{"compound": "CaCrTeO6", "space_group": "Cc, #9", "method": "Boltzmann equation in the hybrid HSE06", "remark": "without scattering by spins", "ratio of the best direction's lattice thermal conductivity to the worst's at 300 K by the Boltzmann equation in HSE06": 2.37, "lattice thermal conductivity in its worst direction at 300 K by the Boltzmann equation in HSE06 [W/(m K)]": 2.82, "mean lattice thermal conductivity in HSE06 at 300 K [W/(m K)]": 5.26}
{"compound": "CaFeV(P2O7)2", "space_group": "P1", "method": "Boltzmann equation in the hybrid HSE06", "remark": "without scattering by spins, k-mesh untested", "ratio of the best direction's lattice thermal conductivity to the worst's at 300 K by the Boltzmann equation in HSE06": 1.67, "lattice thermal conductivity in its worst direction at 300 K by the Boltzmann equation in HSE06 [W/(m K)]": 2.45, "mean lattice thermal conductivity in HSE06 at 300 K [W/(m K)]": 3.37}
{"compound": "Li3CrV2O6", "space_group": "C2/m, #12", "method": "Boltzmann equation in the hybrid HSE06", "remark": "without scattering by spins", "ratio of the best direction's lattice thermal conductivity to the worst's at 300 K by the Boltzmann equation in HSE06": 2.57, "lattice thermal conductivity in its worst direction at 300 K by the Boltzmann equation in HSE06 [W/(m K)]": 5.22, "mean lattice thermal conductivity in HSE06 at 300 K [W/(m K)]": 9.75}
{"compound": "inverse spinel FeGa2O4", "space_group": "Imma, #74", "method": "Boltzmann equation in the hybrid HSE06", "remark": "without scattering by spins", "ratio of the best direction's lattice thermal conductivity to the worst's at 300 K by the Boltzmann equation in HSE06": 1.07, "lattice thermal conductivity in its worst direction at 300 K by the Boltzmann equation in HSE06 [W/(m K)]": 20.64, "mean lattice thermal conductivity in HSE06 at 300 K [W/(m K)]": 21.15}
{"compound": "beta-chromium(III) phosphate", "method": "Boltzmann equation in the hybrid HSE06", "remark": "without scattering by spins", "ratio of the best direction's lattice thermal conductivity to the worst's at 300 K by the Boltzmann equation in HSE06": 1.34, "lattice thermal conductivity in its worst direction at 300 K by the Boltzmann equation in HSE06 [W/(m K)]": 27.22, "mean lattice thermal conductivity in HSE06 at 300 K [W/(m K)]": 30.75}
{"compound": "spinel magnesium thiochromite", "method": "Boltzmann equation in the hybrid HSE06", "remark": "without scattering by spins", "ratio of the best direction's lattice thermal conductivity to the worst's at 300 K by the Boltzmann equation in HSE06": 1.00, "lattice thermal conductivity in its worst direction at 300 K by the Boltzmann equation in HSE06 [W/(m K)]": 22.65, "mean lattice thermal conductivity in HSE06 at 300 K [W/(m K)]": 22.7}
{"compound": "NiRhTeO6", "space_group": "P42nm, #102", "method": "Boltzmann equation in the hybrid HSE06", "remark": "without scattering by spins", "ratio of the best direction's lattice thermal conductivity to the worst's at 300 K by the Boltzmann equation in HSE06": 1.40, "lattice thermal conductivity in its worst direction at 300 K by the Boltzmann equation in HSE06 [W/(m K)]": 26.79, "mean lattice thermal conductivity in HSE06 at 300 K [W/(m K)]": 30.37}
{"compound": "MgNiGe2O6", "space_group": "C2/c", "method": "Boltzmann equation in the hybrid HSE06", "remark": "without scattering by spins", "ratio of the best direction's lattice thermal conductivity to the worst's at 300 K by the Boltzmann equation in HSE06": 1.91, "lattice thermal conductivity in its worst direction at 300 K by the Boltzmann equation in HSE06 [W/(m K)]": 8.94, "mean lattice thermal conductivity in HSE06 at 300 K [W/(m K)]": 11.72}